Simulation summary

* extra Bi atom in fluorosilicate glass (SiOF) with 7% F, charge +1, Fermi level at mid-gap, mean over cells' lowest sites: DD-PBE0 on r2SCAN geometries (remark: not checked against measurements; the glass is a bond-switching model) solution energy (against a free Bi atom) -0.01 eV
* BPSG with an atomic ratio B:P:Si = 3:2:14 (modeled as Si28B6P4O75), one CO molecule, at one cell's lowest site, centred 3.15 Å from the nearest atom of the undisturbed glass, closest contact C to B 2.90 Å: r2SCAN+rVV10 (remark: not checked against measurements; the glass is a bond-switching model) solution energy (from the free gas, negative if bound) -0.33 eV, zero-point correction to the solution energy 0.03 eV
* TiC (titanium monocarbide) (space group Fm-3m), Ru dopant on a C site: optB86b-vdW on r2SCAN geometries (remark: not checked against measurements) solution energy (against bulk Ru and diamond) 5.98 eV
* added Ni atom in a-SiO2, charge 0, mean over cells' lowest sites: PBEsol on r2SCAN geometries (remark: not checked against measurements; a learned potential made the glass; this method may prefer other sites) solution energy (against bulk Ni) 3.37 eV, solution energy (against a free Ni atom) -2.09 eV